First-principles data

compound & space group & functional & volume [Å³ per atom] \\
\hline
Cu₄V₃Ta & Pmm2 & PBEsol & 12.9 \\